First-principles data

| crystal | space group | theory | result | experiment |
|---|---|---|---|---|
| Ba3Bi3In | Cmce, no. 64 | r2SCAN+rVV10 | energy separation ΔE to the next valence band 0.01 eV | - |
| BaPa2Rb2S7 | I4/mmm, no. 139 | r2SCAN+rVV10 | average QTAIM charge of Rb 0.84 e; average QTAIM charge of Ba 1.59 e; average QTAIM charge of Pa 2.33 e; average QTAIM charge of S -1.13 e | - |
| 6H-CdI2 | P3m1 | r2SCAN+rVV10 | G 9.4 GPa; Young's modulus of elasticity 24.2 GPa; Poisson's coefficient ν 0.28; crystallographic density D_x 5.65 g cm⁻³; bulk modulus under hydrostatic loading 17.2 GPa; universal anisotropy index (5G_V/G_R + K_V/K_R − 6) 1.2 | CdI2 (CdI2 type, P-3m1): shear modulus = 8.51 GPa (298 K, Hill average from single-crystal constants, Brillouin scattering), Poisson's ratio = 0.305 (298 K, Hill average from single-crystal constants, Brillouin scattering); CdI2 (phase not stated): bulk modulus = 17.4 GPa; CdI2 (α (C6), P-3m1): density = 5.67 g/cm³ |
| Ag2CuS4Te | I-4, no. 82 | r2SCAN | density of states at the Fermi energy 0.55 per eV per atom | - |
| Co5(TeO3)4Br2 | C2/c | r2SCAN+U+rVV10 shifted to the HSE06 gap | refractive index in the long-wavelength limit 2.08; electronic part of the relative permittivity (ε_el) 4.34; RI at 589 nm 2.15; optical birefringence (λ → ∞) 0.106; birefringence at 589 nm 0.127; Abbe number V_d 21 | - |
| BaO6 | C2/c, no. 15 | r2SCAN | effective electron mass at 14° to the a direction 3.4 m_e; b-axis electron effective mass 8.2 m_e; m_e* (14° from c*) 10 m_e | - |
| AsMn2O7P | Cm, no. 8 | r2SCAN+U | principal component of the electric field gradient at the manganese site -3.70 ×10²¹ V/m²; asymmetry parameter of the electric field gradient at Mn 0.96; size of the Mn NMR quadrupolar coupling C_Q 29.6 MHz; highest Mn NQR frequency 7.87 MHz; principal component of the electric field gradient at the arsenic site 17.9 ×10²¹ V/m²; asymmetry parameter of the electric field gradient at As 0.06 | - |
| AcAsSeSr | R3m, no. 160 | r2SCAN+rVV10 | heat of formation -2.02 eV atom⁻¹ | - |